Calculated properties

amorphous InGaZnO$_{4}$ quenched at 270 K/ps, Ga atom (neighbours O at 1.81, 1.87 and 1.92 Å; H at 1.62 Å; nearest metal Zn at 2.68 Å; 1.62 Å from the defect) at an O vacancy holding one H (charge -1; as H on metal; the missing O was bonded to 1 In, 1 Ga and 2 Zn; nearest metals Zn at 1.7 Å, Zn at 1.8 Å, Ga at 1.8 Å, In at 2.6 Å and Zn at 3.3 Å) by r²SCAN (remark: not checked against measurements; a learned potential made the glass; it may ionize in a larger cell; metals trap two of the electrons, and in HSE06 such forms are almost never as stable as charge +1; without the cell's charged background, about 0.2 eV higher per unit of positive charge; with the core hole its sign may differ) => initial-state Ga 1s binding energy relative to the average for gallium in the defect-free film 0.31 eV, initial-state Ga 1s core-level shift (CLS) from the same atom's binding energy in the pristine structure -0.02 eV